At the r²SCAN ΔSCF on r²SCAN+rVV10 geometries level, a C atom (in C3H7Cl2Si; bonded to 2 H and 2 C) of the adsorbed product of the step O-H* + Si(nPr)Cl3 → O-Si(nPr)Cl2* + HCl on amorphous SiO2 with 4.1 OH per nm² (coverage 0.69 per nm²) (remark: its lab check passed, but had no case like this; one small patch, and a learned potential made the glass; the surface is metastable, as it has a lower form; the product may have lower forms) shows a core-level C 1s binding energy (from the vacuum level of the adsorbate-free surface, calibrated to one measured line) of 290.48 eV.

At the RPBE ΔSCF on r²SCAN+rVV10 geometries level, a C atom (in C3H7Cl2Si; bonded to 2 H and 2 C) of reacted Si(nPr)Cl3 (split into C3H7Cl2Si (on Ru) and Cl (on Ru)) on uncovered (0001) face of ruthenium (coverage 0.99 per nm²) (remark: its lab check passed, but had no case like this; other products may be lower) shows a core-level C 1s binding energy (from the Fermi level, calibrated to one measured line) of 284.55 eV.

At the PBEsol ΔSCF on r²SCAN+rVV10 geometries level, a C atom (bonded to H, 2 C and Ru; one of 3 alike) of intact adsorbed (2,4-dimethylpentadienyl)(ethylcyclopentadienyl)ruthenium on uncovered (110) face of molybdenum (coverage 0.89 per nm²) (remark: its lab check passed, but had no case like this; partly dissociated, with a bond stretched by over 18%) shows a core-level C 1s binding energy (from the Fermi level, calibrated to one measured line) of 284.34 eV.

At the HSE06 ΔSCF on r²SCAN+rVV10 geometries level, a C atom (bonded to 3 H and Si; one of 6 alike) of intact adsorbed SiMe3(NHSiMe3) on bare monoclinic HfO2(-111) (coverage 0.76 per nm²) (remark: its lab check passed, but had no case like this; at best metastable, as a reacted form is lower) shows a core-level C 1s binding energy (from the vacuum level of the adsorbate-free surface, calibrated to one measured line) of 289.90 eV.